Rb$_{2}$KPdCl$_{4}$F$_{2}$ (#12) was studied in DFT (PBEsol) (remark: doubtful: the cell and its end members may not have kept one structure), where its ΔE$_{mix}$ vs. I4/m Rb$_{2}$KPdF$_{6}$ and I4/m Rb$_{2}$KPdCl$_{6}$ equals -7.828 meV per atom.